First-principles data

Compound; Symmetry; System; Theory; Workfunction [eV]; experiment
(101)-oriented MgAlGe surface; Pnma; -; DFT-r2SCAN; 3.76; -
(10-11)-oriented Nb3W2Si3C surface; P6_3/mcm; -; DFT-r2SCAN; 4.18; -
(001)-oriented Y2CO surface; I4_1/amd; -; DFT-r2SCAN; 2.69; -
B5CN4; Pmma; (103) surface; DFT-r2SCAN; 4.50; -
FeCuAl2; Fm-3m; (210) surface; DFT-r2SCAN; 4.34; -
(111)-oriented CoRu surface; Pmma; -; RPBE; 4.71; -
(201)-oriented Sc3ZrP4 surface; Cmmm; -; DFT-r2SCAN; 3.93; -
(150)-oriented SrCu2Si surface; Cmcm; -; DFT-r2SCAN; 3.24; -
(100)-oriented Cr3Si-type Mo3Os surface; -; -; DFT-r2SCAN; 4.49; -
Ir2Ga2Sn; Pbcn; (021) surface; DFT-r2SCAN; 4.46; -
(211)-oriented TaNb surface; P4_2/mmc; -; DFT-r2SCAN; 4.03; -
(11-21)-oriented HfNi2Zn3 surface; P6/mmm; no spin; DFT-r2SCAN; 4.31; -
(100)-oriented half-Heusler MgNiSb surface; -; no spin; DFT-r2SCAN; 4.05; -
(110)-oriented InAlSe2 surface; I4/mcm; -; r²SCAN+rVV10; 4.63; -
(10-12)-oriented KGd2H2Se2 surface; P6_3/mmc; -; DFT-r2SCAN; 3.64; -
(301)-oriented FeIr8 surface; I4/mmm; -; DFT-r2SCAN; 5.45; -
(10-10)-oriented Ti2Os surface; P-3m1; -; DFT-r2SCAN; 3.40; -
(411)-oriented Cs surface; Im-3m; -; r²SCAN+rVV10; 1.98; Cs (Im-3m): work function 1.9 eV (value at 0 K)
(101)-oriented ScTiCo2Si2 surface; P2_1/m; -; DFT-r2SCAN; 3.64; -
(20-21)-oriented Ru3Ir surface; P6_3/mmc; -; DFT-r2SCAN; 5.06; -
(101)-oriented Na2Ni3Ge5 surface; Ibam; no spin; r²SCAN+rVV10; 3.96; -
(107)-oriented Mg3In4 surface; I4/mmm; -; r²SCAN+rVV10; 3.86; -
(11-1)-oriented Y5Ag2 surface; C2/c; -; DFT-r2SCAN; 2.95; -
(001)-oriented Ba2Sr2NiCu4Ga surface; P2_1/m; no spin; DFT-r2SCAN; 2.30; -